DFT results

HfTiC (space group P4/mmm), (110) facet by r²SCAN → electron work function 3.82 eV
Ir2P (space group Fm-3m), (100) surface by r²SCAN → electron work function 5.12 eV
Mn3Ni4Ge (space group P4/mmm), (201) facet by r²SCAN → electron work function 4.55 eV
LaRh2Ga2 (space group P4/nmm), (112) facet by r²SCAN → electron work function 3.84 eV